Simulation summary

PET-OMat-S+D3(BJ) (machine-learned potential) run on Ga₂PbBr₆ in R3, #146 finished: formation energy per atom = -1.06 eV atom⁻¹
r²SCAN run on HfNbF6 in Fm-3m (remark: doubtful: a missing or small moment may come from starting with too little spin, or none) finished: a-axis lattice constant = 8.307 angstrom, theoretical density = 4.465 g/cm³, ⟨dNN⟩ = 2.037 angstrom
HSE06 run on ZrTiS₄ in Imma, #74 finished: theoretical band gap = 0.57 eV
N12 run on Hf2PbC in P63/mmc, -1.5% biaxial strain in the (0001) plane finished: cell volume per atom = 17.1 A^3/atom
HSE06 run on CsCl-type VRu, (111) biaxial strain, ε∥ = -3%, ε⊥ = 0 finished: theoretical band gap = 0.00 eV [lab value: unstrained VRu (CsCl type, Pm-3m): band gap 0 eV (a metal, no gap)]
WC run on BaFe₂Si₂N in I4/mmm, #139 finished: net magnetization = 0.40 μB per atom
PBEsol run on SrAl₂HfO₆ in R3, #146 (remark: without LO-TO splitting) finished: top zone-centre optical mode = 734 cm^-1
PBEsol+DMFT run on Sc₃CoIn₂ in P4/mmm, #123, (110) in-plane biaxial strain of -2.4% finished: maximum dynamically screened moment of a d shell in the paramagnetic state = 0.491 Bohr magnetons, maximum instantaneous local moment of a d shell = 1.480 Bohr magnetons, quasiparticle mass renormalisation = 1.310
HSE06 run on LaCaPtAl in R3m, #160 (remark: doubtful) finished: average Fermi velocity = 2.492 10⁵ m/s
r²SCAN run on MgZn3Se4 in Pmm2 finished: hole effective mass (harmonic mean over directions) = 0.342 mₑ
r²SCAN run on Rb₂SCl₆ in Fm3̄m, #225, [111] axis strained uniaxially by +0.5% finished: min. optical phonon freq. at Γ (imag. as negative) = 52.71 cm^-1, average high-frequency dielectric constant = 3.442, n∞ (orientational average) = 1.855, refractive index difference ne − no = -0.005
PBEsol+SOC run on NaFeSe₃ in R3̄, #148 finished: largest on-site spin moment = 1.942 Bohr magnetons, maximum magnitude of the site-projected orbital moment = 0.077 Bohr magnetons
v2-sregTM run on YGe₃ in Cmcm, #63 finished: density of states within about 0.2 eV of the Fermi energy = 0.307 states/eV per atom
HSE06 run on germanium carbide in P4₂/mnm, #136 finished: theoretical density = 5.645 g/cm³, ⟨dNN⟩ = 1.949 angstrom, a-axis lattice constant = 5.563 angstrom, unit-cell edge length c = 3.218 angstrom, average Ge-site bond length (4 nearest neighbors) = 1.976 angstrom
r²SCAN run on gadolinium orthovanadate in I4₁/amd, #141 finished: largest on-site spin moment = 6.934 Bohr magnetons
PBEsol run on YV₂Sn₂ in I4/mmm, #139, fixed YV₂Ge₂ cell (remark: without LO-TO splitting) finished: top zone-centre optical mode = 355 cm^-1
HSE06 run on Cu₃Ir₄Si₂ in P3̄m1, #164 finished: formation energy per atom = -0.34 eV atom⁻¹
PET-OMAD-S (machine-learned potential) run on LaAuSi in Pmma, #51 finished: min. optical phonon freq. at Γ (imag. as negative) = 51.53 cm^-1
r²SCAN run on YNi₃Al₂ in Cmmm, #65, fixed YNi₃Ga₂ cell finished: density of states within about 0.2 eV of the Fermi energy = 0.713 states/eV per atom, direction-averaged Drude plasma frequency = 5.217 eV, orientation-averaged ρλ product = 9.102 10⁻¹⁶ Ω m²
PBEsol run on HfIrCu in Cmcm, #63 finished: formation energy per atom = -0.60 eV atom⁻¹
r²SCAN+SOC run on Mg₂ZnSSe₂ in Imm2, #44 finished: cell volume per atom = 23.9 A^3/atom
MACE-MPA-0+D3(BJ) (machine-learned potential) run on Ca₅OSe₄ in I4̄m2, #119, fixed Cd₅OSe₄ cell (remark: without LO-TO splitting) finished: top zone-centre optical mode = 530 cm^-1
PBEsol run on Ga₄P₂AsSb in Pmm2, #25 (remark: doubtful) finished: hole effective mass (harmonic mean over directions) = 0.109 mₑ
PET-MAD-S 1.6 (machine-learned potential) run on TiHfSb in I4/mmm, #139 (remark: without LO-TO splitting) finished: top zone-centre optical mode = 206 cm^-1